optPBE-vdW run on Au5CuSn6(10-10) surface (P-31m, no. 162), film thickness 12.9 Å (remark: doubtful: it includes the strain energy of another functional's geometry) finished: γ_surf = 0.69 J/m^2
DFT-HSE06 run on YbCuBi(10-10) surface (P63mc, no. 186), film thickness 15.9 Å (remark: doubtful: it includes the strain energy of another functional's geometry) finished: γ_surf = 0.94 J/m^2
DFT-r2SCAN run on CaTiSb2 (R3m), (11-20) surface, 4.0 Å film finished: γ_surf = 0.59 J/m^2
BEEF-vdW run on YSc4Pd5(110) surface (P4/mmm, no. 123), film thickness 9.4 Å (remark: doubtful: it includes the strain energy of another functional's geometry) finished: γ_surf = 1.14 J/m^2
DFT-PBEsol run on ScCoC2(100) surface (P4/nmm, no. 129), film thickness 11.6 Å finished: γ_surf = 2.46 J/m^2
DFT-HSE06 run on HfPd4Zn5 (P4/mmm), (110) surface, 8.7 Å film (remark: doubtful: it includes the strain energy of another functional's geometry) finished: γ_surf = 1.35 J/m^2
vdW-DF3-opt1 run on WSb2S(010) surface (C2/m, no. 12), film thickness 7.9 Å (remark: doubtful: it includes the strain energy of another functional's geometry) finished: γ_surf = 1.08 J/m^2
DFT-HSE06 run on SrAu3(11-20) surface (R-3m, no. 166), film thickness 9.3 Å (remark: doubtful: it includes the strain energy of another functional's geometry) finished: γ_surf = 0.71 J/m^2
DFT-HSE06 run on Sr2N2Cl(010) surface (C2/c, no. 15), film thickness 4.1 Å (remark: doubtful: it includes the strain energy of another functional's geometry) finished: γ_surf = 0.66 J/m^2
PBEsol+SOC run on U3Si (I4/mcm), (101) surface, 7.3 Å film (remark: doubtful: it includes the strain energy of another functional's geometry) finished: γ_surf = 2.04 J/m^2
PET-OMat-S (machine-learned potential) run on MgLaPd2Zn (I-4m2), (100) surface, 4.0 Å film finished: γ_surf = 0.91 J/m^2
DFT-PBEsol run on AgCuGa4(101) surface (P4/mmm, no. 123), film thickness 13.7 Å (remark: doubtful: the cells may differ in a second way, such as a distortion that only some of them made, so their differences needn't come from the stated change) finished: γ_surf = 0.88 J/m^2
MACE-MPA-0 (machine-learned potential) run on PdAu2Sn4(110) surface (C2/m, no. 12), film thickness 11.7 Å finished: γ_surf = 0.56 J/m^2
DFT-r2SCAN run on Pt2Cu3Al2(11-20) surface (R3m, no. 160), film thickness 5.5 Å finished: γ_surf = 1.56 J/m^2
r2SCAN+SOC run on Ir3Cu2 (R-3m), (10-11) surface, 4.6 Å film (remark: doubtful: it includes the strain energy of another functional's geometry) finished: γ_surf = 2.54 J/m^2
DFT-HSE06 run on Mg6Pt2Ag (P-3m1), (10-11) surface, 3.6 Å film (remark: doubtful: it includes the strain energy of another functional's geometry) finished: γ_surf = 0.98 J/m^2
DFT-r2SCAN run on Pb5SSe3Te(010) surface (Cm, no. 8), film thickness 6.5 Å finished: γ_surf = 0.45 J/m^2
PET-OMat-S (machine-learned potential) run on AgZnVO4(100) surface (I-4, no. 82), film thickness 12.6 Å finished: γ_surf = 0.40 J/m^2
DFT-r2SCAN run on Sc5As4Se(010) surface (Immm, no. 71), film thickness 8.1 Å finished: γ_surf = 0.71 J/m^2
WC run on Tl2TeCl2Br4(001) surface (C2/m, no. 12), film thickness 12.1 Å (remark: doubtful: it includes the strain energy of another functional's geometry) finished: γ_surf = 0.03 J/m^2
HSE03 run on V4W5(010) surface (C2/m, no. 12), film thickness 6.5 Å (remark: doubtful: it includes the strain energy of another functional's geometry) finished: γ_surf = 3.46 J/m^2
DFT-r2SCAN run on Zr2GaC(11-20) surface (R3m, no. 160), film thickness 8.2 Å finished: γ_surf = 1.90 J/m^2
MS-B86bl run on NbV5W4(110) surface (P4/mmm, no. 123), film thickness 4.3 Å (remark: doubtful: it includes the strain energy of another functional's geometry) finished: γ_surf = 3.00 J/m^2
DFT-PBEsol run on CoSn(10-10) surface (P63/mmc, no. 194), film thickness 10.0 Å finished: γ_surf = 1.45 J/m^2